Calculated properties

r2SCAN run on rhombohedral Ta8Os3Ir5Be3Al3Sn5 [R3m, no. 160] finished: calculated band gap = 1.0 eV